Task: estimate the HSE06 (relaxed in HSE06) result for interstitial F in amorphous InGaZnO4 (at a site where it rests at charge -1 as a fluoride ion, with F bonded to Ga at 1.91 Å, Zn at 2.09 Å, Fermi level at the conduction band minimum, against ½F2) (remark: a learned potential made the glass; not checked against measurements; one site in one model).
Answer: charged-state formation energy (q = -1) -3.28 eV

Q: What does rev-vdW-DF2 give for CH3C(O)O* on Ru(10-11) (remark: this method missed its lab check)?
A: The formation energy relative to CH4(g), H2O(g) and H2(g) is 0.81 eV.

Task: estimate the rev-vdW-DF2 result for NH2N adsorbed on Rh(111) (remark: this method missed its lab check).
Answer: formation energy with NH3(g) and H2(g) as reference states 0.93 eV

Q: What does DD-PBE0 give for hydrogen interstitial (H_i) in amorphous Ga2O3 (mean over sites, Fermi level at the conduction band minimum, against ½H2) (remark: a learned potential made the glass; not checked against measurements)?
A: The charged-state formation energy (q = +1) is 0.71 eV, the charged-state formation energy (q = -1) is -0.25 eV and the formation energy in charge state -1 (hydride configurations only for charge -1) is -0.02 eV.

Q: What does r2SCAN+rVV10//rev-vdW-DF2 give for CHC(C)O* on Mo(110) (remark: the same calculation in rev-vdW-DF2 missed its lab check)?
A: The formation energy relative to CH4(g), H2O(g) and H2(g) is 3.23 eV.

Task: estimate the rev-vdW-DF2 result for cyclo-CH(Si)CHCHCHCH_ads at the Ni/Si-terminated NiSi(111) surface (remark: this method missed its lab check).
Answer: formation energy relative to SiH4(g), CH4(g) and H2(g) 4.17 eV

Q: What does DD-PBE0 give for O-site N in amorphous In-Ga mixed oxide ([In]:[Ga] = 1:2) (in place of an O atom that was bonded to Ga at 1.81 and 1.86 Å and In at 2.06 Å, Fermi level at the bottom of the conduction band, with 1/2 N2 and 1/2 O2 as references) (remark: a learned potential made the glass; not checked against measurements, and a related check on crystals missed; a single hole may be bound too weakly; one site in one model)?
A: The charged-state formation energy (q = 0) is 4.70 eV.

Task: estimate the RPBE//rev-vdW-DF2 result for SiF adsorbed on Ir(211) (remark: the same calculation in rev-vdW-DF2 missed its lab check).
Answer: formation energy relative to HF(g), SiH4(g) and H2(g) -3.45 eV

Q: What does r2SCAN meta-GGA give for N_O in amorphous In-Ga-Zn-O (In:Ga:Zn = 1:3:2) (O position, pre-defect bond distances (Å): 1.85 (Ga), 2.06 (In), 2.12 (In), 2.47 (Zn), E_C − E_F = 0, ref. ½N2 and ½O2) (remark: a learned potential made the glass; not checked against measurements, and a related check on crystals missed; one site in one model)?
A: The charged-state formation energy (q = +1) is 6.12 eV and the charged-state formation energy (q = -1) is 3.89 eV.

Task: estimate the optB88-vdW//rev-vdW-DF2 result for CH2CH adsorbate on CoSi2(111), Si-terminated (remark: the same calculation in rev-vdW-DF2 missed its lab check).
Answer: formation energy with CH4(g) and H2(g) as reference states 1.79 eV

Q: What does HSE06 (relaxed in HSE06) give for F_O in amorphous In-Ga-Zn-O (In:Ga:Zn = 1:2:1) (O site, original bond lengths Zn–O 1.99 Å, In–O 2.16 and 2.23 Å, Ga–O 2.18 Å, E_F at the CBM, referenced to ½F2 and ½O2) (remark: a learned potential made the glass; not checked against measurements; one site in one model; includes a lasting rearrangement of the glass)?
A: The charged-state formation energy (q = -1) is -0.12 eV.

Q: What does optB88-vdW//rev-vdW-DF2 give for single-atom N adsorbate on the W(110) facet (remark: the same calculation in rev-vdW-DF2 missed its lab check)?
A: The formation energy with NH3(g) and H2(g) as reference states is -1.12 eV.